With RPA@r2SCAN, we obtain for YGaCO in R-3m a formation energy of -1.6 eV/atom.
With DFT (r2SCAN), we obtain for ScIr2Ga4 in R-3m a bulk modulus of 155 GPa.
With GFN1-xTB (tight binding), we obtain for Si5Ge4Sn in Imm2 (+1.2% uniaxial strain along [001]) a volume of 24 Å³/atom.
Calculations on HfZr3Sb2As2 in P3m1 with DFT (LDA) yield a calculated band gap of 0.0 eV.
With DFT (PBEsol), we obtain for Co2RhNi2Al5 in Amm2 a volume of 12 Å³/atom.
Calculations on Mg2CdHgTe4 in I-4 (+3% biaxial strain in the (001) plane) with PET-OMat-S (machine-learned potential) yield an energy relative to the unstrained cell of 6.506 meV/atom and a mean in-plane stress, positive in tension of 0.998 GPa.
With DFT (PBEsol), we obtain for SiO2 in C2 a lattice constant a of 7.656 Å, a lattice constant b of 12.04 Å, a lattice constant c of 4.951 Å, a density of 1.913 g/cm³, a mean distance to the nearest neighbour of 1.631 Å and a β of the conventional cell of 113.9 °. As measured, SiO2 (amorphous, fused quartz fiber) has a density of 2.2 g/cm³.
With DFT (r2SCAN), we obtain for FeAl5 in P-62m (spins alternating (10-11) planes) a density of states within about 0.4 eV of the Fermi level of 0.363 states/eV per atom, a largest spin moment on one atom of 1.968 μB and an energy relative to the ferromagnetic start of -54.85 meV per Fe atom.
Calculations on Fe6CoPt2Rh in P4mm with DFT (PBEsol) yield a density of states within about 0.2 eV of the Fermi level of 0.970 states/eV per atom, a spin polarisation near the Fermi level of -15.65 % and a largest spin moment on one atom of 2.932 μB.
Calculations on PtPd2Cu in P4/mmm with RPA@r2SCAN yield a formation energy of -0.1 eV/atom.
With MACE-MPA-0 (machine-learned potential), we obtain for TiZrNiSi3 in Amm2 a bulk modulus of 138 GPa.
With LAK, we obtain for CuCNTe in P63mc a median energy of the optical transitions of 4.835 eV.